wurtzite GaSb (space group P63mc), +1% biaxial strain in the (0001) plane by PET-OMAD-S+D3(BJ) (machine-learned potential) => lowest zone-center optical phonon frequency (negative if imaginary) 37.00 cm-1
Al2CuNi (space group P4/mmm) by PET-OMAD-S (machine-learned potential) => mean atomic volume 12.3 A^3/atom
AgCu2Cl3 (space group I-4m2) by GFN1-xTB (tight binding) => lowest zone-center optical phonon frequency (negative if imaginary) 47.72 cm-1
Li4SrCS (space group P-6m2) by PBE (remark: doubtful: the gap is so narrow that the bands may be inverted) => conduction-band effective mass 0.26 m_0
Ca3CoCrO6 (space group R-3c) by PBE+U => a-axis length 9.248 Å, lattice constant c 10.63 Å
ordered Ta0.5Nb0.5O2 (space group P2_1/c) by LAK => electronic density of states near the Fermi level (within about 0.4 eV) 0.393 states/eV per atom
FeTiCa2O6 (space group P4/mmm) by PBE => net magnetic moment μ 0.27 μB per atom
ordered Ga0.5Al0.5As (space group P3m1), P3m1 ordering, 17% unlike pairs by MACE-MPA-0 (machine-learned potential) => energy difference ΔE with respect to the P3m1 arrangement having 33% dissimilar-atom pairs 0.132 meV per atom